Computed values

Q: What does TM give for Ta5NbC2As2 (Amm2, #38) (remark: doubtful: it includes the strain energy of another functional's geometry)?
A: The energy of formation is -0.62 eV per atom.